Simulation summary

Within hybrid DFT (HSE06), a two-Si-coordinated N dangling bond with extra F near the interface of Si3N4 and the polar faces of Al0.25Ga0.75N (Al0.25Ga0.75N(000-1)/a-Si3N4, N face, interface 2, distance 1.8 Å into a-Si3N4) (remark: one site in one model; a lower structure may be missing; the passivant doesn't stay bonded at the defect; the defect moves or rebonds away from this site; a nearby site is lower; a lower state of another sort isn't counted; this method missed its lab check) is found to have a 0/-2 CTL relative to the Al0.25Ga0.75N VBM of 1.71 eV. A nickel–boron defect pair (Ni(i)–B(Si)) in Si (charge 0, spin 1/2, about Cs symmetry, nucleus: B with 4 Si at 2.07 to 2.17 Å and 1 Ni at 2.10 Å, part of the defect, 2.1 Å from the atom with the most spin) was studied in hybrid DFT (HSE06) (remark: in a test radical the isotropic part was over 25% off the all-electron value), where its ¹¹B Fermi contact term A_iso equals 3.46 MHz and its axial part b of the boron-11 hyperfine tensor (where A∥ = a + 2b) equals -2.59 MHz. Hf on Si's site next to N on O's site in alpha-quartz SiO2 (space group P3221) (charge +2, spin 1/2, about C1 symmetry) was studied in r²SCAN on HSE06 geometries, where its spin population summed over all Hf atoms equals 0.00 electrons, its spin population summed over all N atoms equals 0.60 electrons, its spin population summed over all O atoms equals 0.38 electrons and its spin population summed over all Si atoms equals 0.01 electrons. The ligand transfer O* + BBr3 → O-BBr2* + Br*, which hands Br to a top Hf atom (originally bonded to 6 O) on bare monoclinic HfO2(-111) (1.31 nm² cell) was studied in r²SCAN+rVV10 (remark: the saddle covers only a later part of the step), where its zero-point energy correction to the transition-state energy, relative to the separated reactants equals 0.04 eV. heavily arsenic-doped ZnO (P63mc, 2.78% of the zinc replaced, 1.2×10²¹ dopant atoms/cm³) (dopants neutral and periodically arranged, cell fixed at undoped r2SCAN, Wyckoff site symmetry m, no SOC) was studied in DFT (r2SCAN) (remark: not checked against measurements; another form is close in energy, and other methods may prefer it), where its change in VBM energy due to doping, with the host atom cores as reference equals -0.004 eV, its Bloch spectral weight of the VB edge equals 82 %, its projection of the VBM state onto As equals 0.1 %, its doping-induced conduction band edge shift (aligned at the host cores) equals 0.273 eV, its spectral weight retained by the conduction band edge equals 76 % and its proportion of the CBM wavefunction residing on As equals 6.6 %. Palladium on a lattice site in Ge (net spin moment: 1 μB for charge +1, 0 μB for charge 0) was studied in hybrid DFT (HSE06) (remark: the spin is unsure; from an extrapolated curve; such barriers missed their lab check, and real ones can be far lower), where its classical activation energy for electron capture at charge +1, from the CC diagram equals 0.74 eV. Within rev-vdW-DF2, SiH3CH3* dissociation into SiH2CH3* and H* on Si-terminated Mo3Si(110) with 17.7 preadsorbed F atoms per nm² (cell cross-section 1.35 nm^2) (remark: the surface itself rearranges; the layer rearranges into a higher form than its reference, and a lower one may exist) is found to have a d_TS(Si-H), breaking bond of 2.36 Å, an imaginary frequency of the transition state (magnitude, rigid slab) of 349 cm^-1, a q_ads(TS), net Bader charge of -0.09 e and a ZPVE correction to the forward barrier height of -0.03 eV. Within LAK on r²SCAN geometries, an O atom (bonded to 3 In; 2.89 Å from the defect) at interstitial H (charge -1; as H on metal; nearest metals Ga at 1.7 Å, Zn at 1.9 Å, Zn at 2.6 Å, Ga at 3.1 Å and Ga at 3.3 Å) in amorphous In-Ga-Zn oxide (In:Ga:Zn = 1:4:1) (remark: such values missed their lab check; a learned potential made the glass; usually not the lowest form at this charge) is found to have a nuclear quadrupole coupling constant C_Q of ¹⁷O of 3.60 MHz. An O atom (neighbours Ga at 1.85 Å (which has 4 O), In at 2.05 Å (4 O), In at 2.46 Å (6 O); 3.06 Å from the defect) at an O vacancy (charge +1; the missing O was bonded to 3 In; nearest metals In at 2.2 Å, In at 2.3 Å, In at 2.8 Å, Zn at 3.6 Å and In at 3.7 Å) in amorphous phase of In-Ga-Zn-O with 10:1:1 cation stoichiometry was studied in HSE06 on r²SCAN geometries (remark: a learned potential made the glass; it may ionize in a larger cell; this form is never the stable one in HSE06), where its integrated s spin density within the atom's PAW sphere equals 0.005 electrons and its l = 1 projected spin population in the atom's PAW augmentation sphere equals 0.050 electrons. The recoil ejection of F from the surface of fluorinated anatase TiO2(101), with 5.2 terminal F and 5.2 bridging F per nm² (outermost F atom with 1 F-Ti bond to the surface, 6.392 eV recoil along the outward surface normal, 1.16 nm² cell, 0 K, single trajectory) was studied in r²SCAN molecular dynamics, where its peak pull-back force F_max(F) equals 4.19 eV/Å, its upward shift of the fluorine atom where the force is largest equals 0.45 Å, its exit angle relative to the surface normal as the fluorine breaks free equals 12 °, its E_∥ of F as it clears the surface equals 0.03 eV, its kinetic energy E_k of the slab as the fluorine atom comes free of the surface equals 0.52 eV and its maximum displacement magnitude among slab atoms when the F recoil has just cleared the surface equals 0.37 Å. Within DFT (r2SCAN), interstitial hydrogen near the interface between amorphous La2O3 and the underlying amorphous SiO2 (z = 5.3 Å into a-La2O3 (z = 0 at interface 2), nearest bonded atoms 1 O at q = +1 and 3 La at q = -1, ε_F = ε_VBM of a-La2O3, μ set by molecular H2) (remark: one site in one model; not checked against measurements) is found to have a defect formation energy in charge state +1 of -2.59 eV. Within r²SCAN+rVV10, the band of the symmetric Mo-Cl stretch of Cl bonded to Mo and Ru (one mode per cell) at the reacting site after the step MoCl3* → MoCl2* + Cl* (earlier: MoCl5 dissociates at its bond to Cl, then the fragment gives Cl to the face) on bare Ru(0001) (1.0 nm² cell) (remark: other bonds also changed, which the equation doesn't show; the product may have lower forms) is found to have an average length of the stretching bonds of 2.352 Å, an axial component of the bond's Cartesian interatomic force constant of 8.3 eV/Å² and a contrib. of named motion to band of 58 %. the gas-phase protolysis Cu(hfac)(cod) + HI → Cu(cod)I + Hhfac (Hhfac: hexafluoroacetylacetone (enol), cod: 1,5-cyclooctadiene, hfac: hexafluoroacetylacetonate) was studied in ωB97X-D3(BJ), where its S(TS) − S(separated reactants) at 298 K and 1 bar on the singlet spin surface equals -146.5 J/(mol K) and its ΔZPVE from the separated reactants to the singlet TS equals -0.6 kJ mol⁻¹. Within HSE06//r²SCAN+rVV10, the initially clean (10-10) surface of GaN after 4.1 N per nm² have each been replaced by 3 Br (0.99 nm^2 surface supercell) (remark: a rebuilt layer, which a real surface needn't reach) is found to have a ΔE_vac vs. the unmodified surface (referenced to the potential deep in the slab) of 1.31 eV. An O atom (bonded to 3 Ga at 1.84 to 1.92 Å) in amorphous ternary oxide containing indium and gallium in a mole ratio of 1 to 2 (pristine structure from quench run 3) was studied in HSE06 on r²SCAN geometries (remark: such values missed their lab check; a learned potential made the glass), where its nuclear quadrupole coupling constant C_Q of ¹⁷O equals 7.19 MHz. Within DFT (r2SCAN), Co substituting for Al at the coincidence interface of IrAl(110) with O-terminated α-quartz SiO2(0001) (substituting for Al 0.9 Å from the interface plane, one solute atom per 1.27 nm², matched at 10:6 surface cells, rotated by 0°, SiO2 strained by 1.4% and -0.6%) (remark: not checked against measurements; an idealized interface, with no sites tried inside the SiO2; the partner has distorted; the host has moments that may be an artifact) is found to have an impurity segregation energy with respect to a substitutional lattice site in bulk IrAl (negative if bound) of 1.14 eV.